At the RPBE level, [1-210]-tilt (30-34) symmetric grain boundary in hexagonal close-packed hafnium (remark: not checked against measurements) shows an interfacial work of separation of 2.81 J m-2.